Calculated properties

Calculations on Co3 cluster on H-terminated Si(111) (one H per top Si atom) (putative ground state, reactive adsorption included) with rev-vdW-DF2 (remark: the same calculation in r2SCAN+rVV10 missed its lab check; it reacts with the surface, and a lower structure may well be missing) yield an energy per atom relative to the bulk metal of 1.09 eV and a binding energy per atom against free atoms (positive if bound) of 4.08 eV.